First-principles data

Al₃Hf in I4/mmm, free-standing 0.44 nm diameter [001] nanowire, D0_22, 8-atom repeat unit (Al₆Hf₂) / RPBE on rescaled r2SCAN geometries (remark: partly reconstructed from the ideal cut) / largest local magnetic moment on any atom 0.14 Bohr magnetons / algebraically smallest magnetic moment on any atom (largest moment defined as positive) 0.00 Bohr magnetons / sum of local magnetic moments per 8-atom cell 0.38 Bohr magnetons
Ti in P63/mmc, free-standing 0.79 nm diameter [0001] nanowire, 13 atoms per repeat / RPBE on rescaled r2SCAN geometries (remark: partly reconstructed from the ideal cut; a lower magnetic state may have been missed) / largest local magnetic moment on any atom 1.23 Bohr magnetons / algebraically smallest magnetic moment on any atom (largest moment defined as positive) -0.85 Bohr magnetons / sum of local magnetic moments per 13-atom cell 0.97 Bohr magnetons
niobium disilicide in P6₂22, free-standing 0.43 nm thick (10-11) film, 11 atomic planes, both surfaces truncated at the Si plane 0.67 Å above the next Si plane / RPBE on rescaled r2SCAN geometries (remark: the relaxation wasn't fully converged; functionals differ widely on its moments) / largest local magnetic moment on any atom 0.44 Bohr magnetons / algebraically smallest magnetic moment on any atom (largest moment defined as positive) -0.01 Bohr magnetons / sum of local magnetic moments per 11-atom cell 0.60 Bohr magnetons
tantalum nitride in P6̄m2, free-standing 0.72 nm thick (0001) film, thickness 5 atomic layers, two Ta-terminated surfaces, plus an ordered top-side H adlayer, areal density 6.7 at./nm² / RPBE on rescaled r2SCAN geometries (remark: functionals differ widely on its moments) / largest local magnetic moment on any atom 0.00 Bohr magnetons
cobalt in Fm3̄m, free-standing 1.27 nm diameter [110] nanowire, 30-atom repeat unit / RPBE on rescaled PBEsol geometries / largest local magnetic moment on any atom 1.85 Bohr magnetons / algebraically smallest magnetic moment on any atom (largest moment defined as positive) 1.63 Bohr magnetons / sum of local magnetic moments per 30-atom cell 52.14 Bohr magnetons
AlN in P63mc, cleavage through a sheet of S on N sites in the (10-10) plane, wurtzite structure, 1.62 S per nm² or 1 per 4 primitive cells of the plane, neutral cell, cut between atomic planes 1.79 Å apart, with Al and N outermost on both sides / r2SCAN / max. atomic magnetic moment (rigid cleavage, fully separated) 0.06 Bohr magnetons
Ni₂Al₃ in P3̄m1, free-standing 0.47 nm diameter [10-10] nanowire, 9 atoms/cell, cell formula Al₅Ni₄ / r2SCAN (remark: partly reconstructed from the ideal cut; magnetic here, unlike the bulk, perhaps spuriously; functionals differ widely on its moments; its moments gain little, and may vanish with more k-points) / largest local magnetic moment on any atom 0.15 Bohr magnetons / algebraically smallest magnetic moment on any atom (largest moment defined as positive) 0.00 Bohr magnetons / sum of local magnetic moments per 9-atom cell 0.50 Bohr magnetons
tantalum carbide in Fm3̄m, free-standing 0.61 nm diameter [111] nanowire, 20 atoms/cell, cell formula Ta₁₀C₁₀ / RPBE on rescaled r2SCAN geometries / largest local magnetic moment on any atom 0.29 Bohr magnetons / algebraically smallest magnetic moment on any atom (largest moment defined as positive) -0.01 Bohr magnetons / sum of local magnetic moments per 20-atom cell 1.56 Bohr magnetons